Calculated properties

AgTl2CoF6 (space group C2/m); r2SCAN; total magnetic moment per atom: 0.31 μB/atom
CrMn2AsO7 (space group Cm); r2SCAN; total magnetic moment per atom: 1.00 μB/atom
I2Mn (space group C2/m, #12), -1.6% axial strain in the [010] direction; PBE; total magnetic moment per atom: 0.00 μB/atom
bcc Ni; r2SCAN; total magnetic moment per atom: 0.64 μB/atom [measured: Ni (bcc, Im-3m): saturation moment per atom 0.52 μB (film under 3.5 nm thick on GaAs(001))]
VSe (space group Fm-3m), started as rocksalt; SCAN (remark: not the ground state); total magnetic moment per atom: 1.50 μB/atom
V3InO6 (space group R3), spins ferromagnetic; PBE; total magnetic moment per atom: 0.20 μB/atom
B3CrTi (space group Cmcm, #63); PBEsol; total magnetic moment per atom: 0.20 μB/atom
CrN (space group I4/mmm), +0.5% biaxial strain in the (001) plane; PBEsol; total magnetic moment per atom: 0.00 μB/atom
CuInGaO4 (space group R3m); rVV10; total magnetic moment per atom: 0.15 μB/atom
FeLa2RhSc2 (space group Pnma, #62); PBE; total magnetic moment per atom: 0.00 μB/atom
CoNiPd (space group P3m1, #156); r2SCAN; total magnetic moment per atom: 1.00 μB/atom
CdNi3O4 (space group Pm-3m), +1% uniaxial strain along [111]; PBEsol (remark: doubtful); total magnetic moment per atom: 0.19 μB/atom
HfMoSe8V2 (space group Cmmm, #65); PBEsol; total magnetic moment per atom: 0.21 μB/atom
CoMo4Ni (space group R-3m, #166); LDA (remark: doubtful); total magnetic moment per atom: 0.00 μB/atom
Co2NiPt3 (space group Cmmm, #65); PBE; total magnetic moment per atom: 0.93 μB/atom
HgMn4Pb (space group P-6m2, #187); LDA (remark: not the ground state; doubtful); total magnetic moment per atom: 2.19 μB/atom
BiCoMn6O12 (space group P1, #1); r2SCAN; total magnetic moment per atom: 1.30 μB/atom
Pb2TiTaO6 (space group P4/mmm); TPSS (remark: doubtful); total magnetic moment per atom: 0.07 μB/atom
CoFeHfSi2 (space group Pbcm, #57); PBE; total magnetic moment per atom: 0.00 μB/atom
CoMnNi2 (space group Pmmm, #47), -1.5% axial strain in the [001] direction; WC; total magnetic moment per atom: 0.00 μB/atom
ScMnO3 (space group R-3c); PBE; total magnetic moment per atom: 0.80 μB/atom
CoFe2Pd (space group P4/mmm, #123), (001) biaxial strain, ε = -3.6%; RPBE; total magnetic moment per atom: 1.89 μB/atom
CrO4W (space group P-421m, #113), (110) biaxial strain, ε = +3%; PBE; total magnetic moment per atom: 0.00 μB/atom
palmierite-type Ba3O8V2; r2SCAN; total magnetic moment per atom: 0.00 μB/atom